Within r2SCAN+rVV10, initially bare NiSi(010), in the setting Pnma, whose b is the shortest axis, after adsorbing 3.5 S per nm² (1.13 nm² cell) (remark: a rebuilt layer, which a real surface needn't reach; from a provisional projection; the starting surface has a lower form) is found to have a mean ICOHP before surface modification of the Si–Ni and Si–Si backbonds that stay unbroken (surface Si that binds 1 of the added S atoms) of -2.22 eV and a mean back-bond ICOHP after the modification step for surface silicon bearing 1 added S (intact bonds to nickel and silicon only) of -2.18 eV.